## Pd₅MgSi (P4/mmm)
r2SCAN results
mean atoms-in-molecules (AIM) basin volume for Mg: 5.5 Å^3
mean atoms-in-molecules (AIM) basin volume for Pd: 18.3 Å^3
mean atoms-in-molecules (AIM) basin volume for Si: 9.7 Å^3

## Fe₂P₅O₁₅ (Pc)
r²SCAN+U results
mean atoms-in-molecules (AIM) basin volume for Fe: 8.9 Å^3
mean atoms-in-molecules (AIM) basin volume for P: 2.8 Å^3
mean atoms-in-molecules (AIM) basin volume for O: 15.8 Å^3

## RhHg₂KBr₈ (P1̄)
r²SCAN+rVV10 results
mean atoms-in-molecules (AIM) basin volume for K: 22.3 Å^3
mean atoms-in-molecules (AIM) basin volume for Hg: 22.7 Å^3
mean atoms-in-molecules (AIM) basin volume for Rh: 14.4 Å^3
mean atoms-in-molecules (AIM) basin volume for Br: 33.7 Å^3

## C20H30Cl2MnN8O4 (P-1)
r²SCAN+rVV10 results
mean atoms-in-molecules (AIM) basin volume for Mn: 10.4 Å^3
mean atoms-in-molecules (AIM) basin volume for C: 8.5 Å^3
mean atoms-in-molecules (AIM) basin volume for O: 15.8 Å^3
mean atoms-in-molecules (AIM) basin volume for N: 11.3 Å^3
mean atoms-in-molecules (AIM) basin volume for H: 6.2 Å^3
mean atoms-in-molecules (AIM) basin volume for Cl: 32.8 Å^3

## PtPdMg₆ (R3̄m)
r2SCAN results
mean atoms-in-molecules (AIM) basin volume for Mg: 6.9 Å^3
mean atoms-in-molecules (AIM) basin volume for Pd: 48.6 Å^3
mean atoms-in-molecules (AIM) basin volume for Pt: 51.5 Å^3

## CeMg2H7 (P41212)
r2SCAN results
mean atoms-in-molecules (AIM) basin volume for Ce: 18.8 Å^3
mean atoms-in-molecules (AIM) basin volume for Mg: 5.5 Å^3
mean atoms-in-molecules (AIM) basin volume for H: 9.0 Å^3

## KFeS₂O₉ (P2₁/m)
r²SCAN+U results
mean atoms-in-molecules (AIM) basin volume for K: 20.3 Å^3
mean atoms-in-molecules (AIM) basin volume for Fe: 7.8 Å^3
mean atoms-in-molecules (AIM) basin volume for S: 3.6 Å^3
mean atoms-in-molecules (AIM) basin volume for O: 15.6 Å^3

## Al₉Fe₃La₂ (C2/c)
r2SCAN results
mean atoms-in-molecules (AIM) basin volume for La: 21.7 Å^3
mean atoms-in-molecules (AIM) basin volume for Fe: 21.8 Å^3
mean atoms-in-molecules (AIM) basin volume for Al: 15.1 Å^3

## FePt2Cu2 (C2/m)
r2SCAN results
mean atoms-in-molecules (AIM) basin volume for Fe: 10.0 Å^3
mean atoms-in-molecules (AIM) basin volume for Pt: 17.5 Å^3
mean atoms-in-molecules (AIM) basin volume for Cu: 10.8 Å^3

## Zn₆Zr₃Sc (P2₁/m)
r2SCAN results
mean atoms-in-molecules (AIM) basin volume for Sc: 11.6 Å^3
mean atoms-in-molecules (AIM) basin volume for Zr: 16.6 Å^3
mean atoms-in-molecules (AIM) basin volume for Zn: 18.9 Å^3

## Mn2FeGe (F-43m)
r2SCAN results
mean atoms-in-molecules (AIM) basin volume for Mn: 11.6 Å^3
mean atoms-in-molecules (AIM) basin volume for Fe: 12.2 Å^3
mean atoms-in-molecules (AIM) basin volume for Ge: 16.0 Å^3

## NaMg2AlTe4 (Pmn21)
r²SCAN+rVV10 results
mean atoms-in-molecules (AIM) basin volume for Na: 10.9 Å^3
mean atoms-in-molecules (AIM) basin volume for Mg: 7.7 Å^3
mean atoms-in-molecules (AIM) basin volume for Al: 8.1 Å^3
mean atoms-in-molecules (AIM) basin volume for Te: 58.7 Å^3

## RuCuAgF₆ (P4₂nm)
r2SCAN results
mean atoms-in-molecules (AIM) basin volume for Ag: 18.2 Å^3
mean atoms-in-molecules (AIM) basin volume for Cu: 11.2 Å^3
mean atoms-in-molecules (AIM) basin volume for Ru: 11.6 Å^3
mean atoms-in-molecules (AIM) basin volume for F: 13.6 Å^3

## GaRh₅Y₂B₂ (P4/mbm)
r2SCAN results
mean atoms-in-molecules (AIM) basin volume for Y: 12.8 Å^3
mean atoms-in-molecules (AIM) basin volume for Rh: 17.2 Å^3
mean atoms-in-molecules (AIM) basin volume for Ga: 13.7 Å^3
mean atoms-in-molecules (AIM) basin volume for B: 8.0 Å^3

## C₄H₈ClN (P2₁/c)
r²SCAN+rVV10 results
mean atoms-in-molecules (AIM) basin volume for C: 12.9 Å^3
mean atoms-in-molecules (AIM) basin volume for H: 5.1 Å^3
mean atoms-in-molecules (AIM) basin volume for N: 13.1 Å^3
mean atoms-in-molecules (AIM) basin volume for Cl: 34.2 Å^3

## Ti3NbIn2 (Cmmm)
r2SCAN results
mean atoms-in-molecules (AIM) basin volume for Ti: 13.0 Å^3
mean atoms-in-molecules (AIM) basin volume for Nb: 22.2 Å^3
mean atoms-in-molecules (AIM) basin volume for In: 24.6 Å^3

## Pd₅RhSc₄ (C2/m)
r2SCAN results
mean atoms-in-molecules (AIM) basin volume for Sc: 10.3 Å^3
mean atoms-in-molecules (AIM) basin volume for Rh: 21.4 Å^3
mean atoms-in-molecules (AIM) basin volume for Pd: 20.9 Å^3

## Zn₅Cu₂La (Immm)
r2SCAN results
mean atoms-in-molecules (AIM) basin volume for La: 22.5 Å^3
mean atoms-in-molecules (AIM) basin volume for Cu: 15.8 Å^3
mean atoms-in-molecules (AIM) basin volume for Zn: 16.1 Å^3

## Ti₄KCl₁₁ (P1)
r²SCAN+U results
mean atoms-in-molecules (AIM) basin volume for K: 24.6 Å^3
mean atoms-in-molecules (AIM) basin volume for Ti: 10.4 Å^3
mean atoms-in-molecules (AIM) basin volume for Cl: 30.7 Å^3

## Al₂CaSiO₆ (P1)
r2SCAN results
mean atoms-in-molecules (AIM) basin volume for Ca: 11.3 Å^3
mean atoms-in-molecules (AIM) basin volume for Al: 3.4 Å^3
mean atoms-in-molecules (AIM) basin volume for Si: 2.7 Å^3
mean atoms-in-molecules (AIM) basin volume for O: 14.1 Å^3

## mullite-type Mn₂GdO₅
r²SCAN+U results
mean atoms-in-molecules (AIM) basin volume for Gd: 13.9 Å^3
mean atoms-in-molecules (AIM) basin volume for Mn: 7.8 Å^3
mean atoms-in-molecules (AIM) basin volume for O: 12.0 Å^3

## InS (indium monosulfide) (C2/m)
r²SCAN+rVV10 results
mean atoms-in-molecules (AIM) basin volume for In: 20.6 Å^3
mean atoms-in-molecules (AIM) basin volume for S: 26.3 Å^3

## InBiCaBr₆ (P3̄1c)
r²SCAN+rVV10 results
mean atoms-in-molecules (AIM) basin volume for Ca: 13.8 Å^3
mean atoms-in-molecules (AIM) basin volume for Bi: 22.1 Å^3
mean atoms-in-molecules (AIM) basin volume for In: 31.3 Å^3
mean atoms-in-molecules (AIM) basin volume for Br: 41.7 Å^3

## MnZn₂Cl₆ (C2/c)
r²SCAN+U+rVV10 results
mean atoms-in-molecules (AIM) basin volume for Zn: 12.4 Å^3
mean atoms-in-molecules (AIM) basin volume for Mn: 11.5 Å^3
mean atoms-in-molecules (AIM) basin volume for Cl: 28.5 Å^3

## AgCu₃ (P2₁/m)
r2SCAN results
mean atoms-in-molecules (AIM) basin volume for Cu: 12.1 Å^3
mean atoms-in-molecules (AIM) basin volume for Ag: 15.6 Å^3

## InPd₄Mg₅ (P4/mmm)
r2SCAN results
mean atoms-in-molecules (AIM) basin volume for Mg: 5.9 Å^3
mean atoms-in-molecules (AIM) basin volume for Pd: 27.0 Å^3
mean atoms-in-molecules (AIM) basin volume for In: 32.9 Å^3

## Pd₂YCa (Fm3̄m)
r2SCAN results
mean atoms-in-molecules (AIM) basin volume for Ca: 13.0 Å^3
mean atoms-in-molecules (AIM) basin volume for Y: 15.9 Å^3
mean atoms-in-molecules (AIM) basin volume for Pd: 28.1 Å^3

## LuKGeS₃ (P2₁/m)
r²SCAN+rVV10 results
mean atoms-in-molecules (AIM) basin volume for K: 21.3 Å^3
mean atoms-in-molecules (AIM) basin volume for Lu: 13.5 Å^3
mean atoms-in-molecules (AIM) basin volume for Ge: 17.5 Å^3
mean atoms-in-molecules (AIM) basin volume for S: 31.8 Å^3

## Fe₄Cu₃HoO₁₂ (Im3̄)
r²SCAN+U results
mean atoms-in-molecules (AIM) basin volume for Ho: 12.5 Å^3
mean atoms-in-molecules (AIM) basin volume for Cu: 9.2 Å^3
mean atoms-in-molecules (AIM) basin volume for Fe: 7.2 Å^3
mean atoms-in-molecules (AIM) basin volume for O: 10.9 Å^3

## In₃AgLa₃Ge₂ (P6̄2m)
r2SCAN results
mean atoms-in-molecules (AIM) basin volume for La: 24.2 Å^3
mean atoms-in-molecules (AIM) basin volume for Ag: 23.0 Å^3
mean atoms-in-molecules (AIM) basin volume for In: 25.9 Å^3
mean atoms-in-molecules (AIM) basin volume for Ge: 28.6 Å^3

## C₁₄H₂₈Co₃N₆O₂₀P₄ (P1̄)
r²SCAN+rVV10 results
mean atoms-in-molecules (AIM) basin volume for N: 12.8 Å^3
mean atoms-in-molecules (AIM) basin volume for H: 3.9 Å^3
mean atoms-in-molecules (AIM) basin volume for Co: 9.3 Å^3
mean atoms-in-molecules (AIM) basin volume for C: 8.8 Å^3
mean atoms-in-molecules (AIM) basin volume for P: 3.4 Å^3
mean atoms-in-molecules (AIM) basin volume for O: 15.8 Å^3

## Sn₄RhFeCa₂ (Amm2)
r2SCAN results
mean atoms-in-molecules (AIM) basin volume for Ca: 14.3 Å^3
mean atoms-in-molecules (AIM) basin volume for Fe: 17.6 Å^3
mean atoms-in-molecules (AIM) basin volume for Rh: 23.1 Å^3
mean atoms-in-molecules (AIM) basin volume for Sn: 27.6 Å^3